Calculated properties

Ti₂CoCu in P4/mmm by MACE-MPA-0 (machine-learned potential) => Voigt–Reuss–Hill shear modulus 21.08 GPa, polycrystalline Young's modulus (Hill) 60.06 GPa, C11 147.8 GPa, C12 125.4 GPa, C13 126.3 GPa, C33 140.5 GPa
WNbAlC in P3̄m1 by GGA-PBE (remark: doubtful: it includes the strain energy of another functional's geometry) => ΔEf -0.29 eV/atom
fluorite-type lead(II) fluoride, starting from the CaF2 prototype by GGA-PBEsol => energy relative to the Pnma phase -13.63 meV atom⁻¹
TaSiC₂ in P6₃mc by DFT-LDA (remark: without LO-TO splitting) => highest optical phonon frequency at Γ 725 cm^-1
cubic perovskite strontium hafnate by r2SCAN+rVV10 (remark: doubtful: it includes the strain energy of another functional's geometry) => energy relative to the Cmcm phase 29.47 meV atom⁻¹
PbMgS₂ in R3m by GGA-PBE (remark: doubtful: it includes the strain energy of another functional's geometry) => ΔEf -0.85 eV/atom
Pb4S3Se in R-3m, -2.4% uniaxial strain along [0001], other dimensions held by DFT-LDA => strain-induced change in total energy 4.013 meV atom⁻¹, uniaxial stress (tension positive) -2.204 GPa
SnReS₄ in P6̄m2 by LDA (VWN) => calculated bandgap 0.00 eV
Mn₂Si₅ in P4/mmm by MACE-MPA-0 (machine-learned potential) (remark: without LO-TO splitting) => highest optical phonon frequency at Γ 427 cm^-1
Cu₃In₂AlO₆ in C2/m, +2% axial strain in the [100] direction by optB88-vdW (remark: doubtful) => hole effective mass (harmonic mean over directions) 4.029 mₑ
ordered GaAs₀.₆Sb₀.₄ in R3m, P = 2 GPa by PET-OMAD-S (machine-learned potential) => cell volume per atom 24.2 A^3/atom
cupric iodide in P4₂/nmc by r2SCAN+D3(BJ) => cell volume per atom 32.0 A^3/atom
ordered Cd₀.₅Mg₀.₅BrI in Pmm2 by HSE06@PBE => calculated bandgap 3.18 eV
Zr3TaC4 in Pm-3m by GGA-PBEsol => Poisson's ratio (Hill) 0.208, vL (polycrystal) 7.779 km s⁻¹, transverse elastic wave velocity in the polycrystal 4.725 km s⁻¹, θD^el 674.9 K
Ca₂TiSnO₆ in P4/mmm by GGA-PBEsol => volumetric mass density 4.665 g/cm3, mean NN distance 2.106 Å, unit-cell parameter a 5.559 Å, unit-cell edge length c 3.948 Å, Ca-site bond length averaged over the 12 nearest neighbours 2.784 Å
Ho₅Ni₂In₄ in Pbam by GGA-PBE (remark: 4f levels left out) => calculated Eg sampled on the k-grid (possibly larger than the full-zone gap, set to 0 when less than 0.1 eV) 0.00 eV
ordered Sn₀.₅Si₀.₅O₂ in Cmmm, -0.75% (010) biaxial strain by GGA-PBEsol (remark: without LO-TO splitting) => highest optical phonon frequency at Γ 844 cm^-1
Pb₂CaWO₆ in Fm3̄m by LDA (VWN) => calculated minimum vertical band gap 2.309 eV
ordered Ge₀.₂₅Si₀.₇₅O₂ in Immm by WC => hole effective mass (harmonic mean over directions) 1.259 mₑ
alpha-MoO3 in Pnma by PET-MAD-S 1.6 (machine-learned potential) (remark: doubtful: it includes the strain energy of another functional's geometry) => energy relative to the P21/m phase 1.14 meV atom⁻¹
NaYIr₅Ag₅ in Cmm2, P = 3 GPa by GGA-PBEsol => longest Na–X distance (X = first-shell neighbor) 2.939 Å, ΔV/V0 -2.263 %
SnGe₅ in I4̄m2 by GGA-PBE => electronic DOS in a window of about ±0.2 eV centered on the Fermi energy 0.039 states/eV per atom
ordered Ta₀.₅Nb₀.₅N in P2/m by PET-OMAD-S (machine-learned potential) (remark: without LO-TO splitting) => highest optical phonon frequency at Γ 631 cm^-1
Co2PdNi3 in P3m1, -4.5% biaxial strain in the (0001) plane, other dimensions held by GGA-PBEsol => mean NN distance 2.394 Å, minimum distance from Pd to its nearest neighbors 2.411 Å, longest Pd–X distance (X = first-shell neighbor) 2.599 Å
Ti2W5 in Fmmm, +1% uniaxial strain along [100] by BLYP => electronic DOS in a window of about ±0.2 eV centered on the Fermi energy 0.908 states/eV per atom, strain-induced change in total energy 1.379 meV atom⁻¹, uniaxial stress (tension positive) 2.485 GPa
rock-salt AgBr in Fm-3m by GGA-PBEsol => average electron effective mass 0.18 mₑ [lab value: electron mass 0.288 m_e (rocksalt, polaron mass, cyclotron resonance)]
FePtNi₂ in F4̄3m by GGA-PBE (remark: doubtful) => electronic DOS in a window of about ±0.2 eV centered on the Fermi energy 2.434 states/eV per atom, avg. Fermi velocity vF 1.476 10⁵ m/s
t-zirconium dioxide by TASK => calculated minimum vertical band gap 5.338 eV [lab value: ZrO2 (tetragonal, P42/nmc): smallest direct gap 5.87 eV (film, nanostructure, 5 nm layers in Al2O3 nanolaminate, Al2O3 absorption subtracted, optical transmission and reflection)]
InB7N6P2 in Cm by PBE+D3(BJ) => calculated bandgap 0.00 eV
KLaSn₂O₆ in P4/mmm, +1.5% (110) biaxial strain by DFT-LDA => (110) out-of-plane strain -1.130 %
In₃PAs₂ in Imm2 by PET-OMat-S (machine-learned potential) => lowest optical-branch frequency at the BZ center (negative for an imaginary mode) 53.82 cm^-1
epsilon-iron, +3% axial strain in the [112̄0] direction by GGA-PBE (remark: doubtful) => electronic DOS in a window of about ±0.2 eV centered on the Fermi energy 1.304 states/eV per atom, avg. Fermi velocity vF 3.494 10⁵ m/s, strain-induced change in total energy 12.14 meV atom⁻¹, uniaxial stress (tension positive) 12.33 GPa